First-principles data

| Crystal | Symmetry | System | Theory | Remark | Result |
|---|---|---|---|---|---|
| Na3AgBr3I | Pm-3m | - | SG4 | doubtful: the cell and its end members may not have kept one structure | formation energy referenced to the Pm-3m phases of Na4Br3I and Ag4Br3I 36.90 meV/atom |
| ScTiIr2 | Cmmm | - | rev-vdW-DF2 | - | N(E) within ~0.2 eV of EF 0.613 states/eV per atom; mean Fermi velocity ⟨vF⟩ 4.529 10⁵ m/s |
| orthorhombic LiScBaSSe2 | No. 63 | under biaxial strain of +2% in the (100) plane, other dimensions fixed | DFT-r2SCAN | without LO-TO splitting | highest Γ-point phonon frequency 421 1/cm |
| tetragonal AgTiZr2 | No. 123 | - | DFT-HSE06 | - | cell volume per atom 20.2 Å3/atom |
| trigonal Y2Cs2S3Te | No. 156 | - | LDA (VWN) | - | conduction-band effective mass 0.50 m0 |
| cubic NiLu | No. 221 | - | DFT-r2SCAN | - | resistivity ρ at 300 K 7.6 micro-ohm cm |
| GeCu2O4 | Fddd | - | CHGNet 0.3.0 (machine-learned potential) | - | cell volume per atom 11.3 Å3/atom |
| monoclinic AlInSc2N4 | No. 6 | ε_[010] = +1%, uniaxial | DSH | - | calculated minimum direct band gap 3.583 eV |